Formula & Symmetry & System & Functional & Remark & Isotropic hf interaction constant a of ⁶⁹Ga [MHz] & Axial hyperfine coupling constant b of ⁶⁹Ga (with A∥ = a + 2b) [MHz] \\
\hline
wurtzite GaN & P63mc & Sc on Ga's site next to a vacancy of N, charge +2, spin 1/2, about Cs symmetry, nucleus: Ga with 4 N at 1.93 to 2.00 Å, 5.52 Å from the atom with the most spin, mean of 2 alike & DD-PBE0 on HSE06 geometries & rough, as it's sensitive to the k-mesh; the isotropic part lacks core polarization & 28.1 & 2.10 \\